Computed values

1. the reactant complex of the gas-phase protolysis Ta(OH)3F2 + H2O → Ta(OH)4F + HF, singlet: ωB97X-D3(BJ) H-F distance (bond that the reaction forms) 2.33 Å, H-F Mayer bond order (bond that the reaction forms) 0.00
2. the transition state of the gas-phase protolysis SiF4 + CH3CH2OH → SiF3OCH2CH3 + HF, singlet path: ωB97X-D3(BJ) H-F distance (forming bond) 1.18 Å, H-F Mayer bond order (forming bond) 0.45
3. transition state for the gas-phase addition reaction WO₂Cl₂ + HF → WO(OH)Cl₂F, on the singlet potential energy surface: ωB97X-D3(BJ) H-F distance (breaking bond) 1.23 Å, H-F Mayer bond order (breaking bond) 0.39, W-F distance (forming bond) 2.22 Å, W-F Mayer bond order (forming bond) 0.40, H-O distance (forming bond) 1.17 Å, H-O Mayer bond order (forming bond) 0.52